Task: estimate the HSE06@PBE result for a neutral Sb-on-Nb antisite in Na2NbSbO6 (space group R3) (40-atom cell).
Answer: calculated widest band gap in the vicinity of the Fermi level 4.462 eV and calculated electronic gap between occupied and empty levels 4.462 eV

Q: What does MACE-MPA-0+D3(BJ) (machine-learned potential) give for a neutral Ga vacancy (site 4 of 4) in InGa4Sb5 (space group Cm) (30-atom cell, from the pure elements)?
A: The formation enthalpy is 1.14 eV.